Calculated properties

compound; system; theory; remark; lower limit of log10 of the uptake rate on Ru(0001) over that on SiOCH (250 °C); lower limit of log10 of the uptake rate on Ru(0001) over that on SiOCH (350 °C); upper limit of log10 of the uptake rate on Ru(0001) over that on SiOCH (250 °C); upper limit of log10 of the uptake rate on Ru(0001) over that on SiOCH (350 °C)
bare Ru(0001) versus methylated amorphous SiO2 (a model of SiOCH), with 2.8 Si-CH3 and 1.4 OH per nm²; "initial uptake of tricarbonyl(trimethylenemethane)ruthenium after the inhibitor 1,2,4-triazole (100 Pa; a layer with a one-molecule gap in each cell wherever it stays), precursor at 10 Pa"; transition-state theory on r²SCAN+rVV10 (no better than guessing on published processes); "this method missed its lab check on sticking probabilities; first steps on ideal surfaces, not a film's selectivity; one patch of a glass that a learned potential made; the limits are for a further step that takes 1 s or no time; the slab may have a lower form; this approach missed its lab check on selectivity; uptake on Ru(0001) is rough; uptake on SiOCH may be too low"; 9.7; 8.9; 11.1; 12.2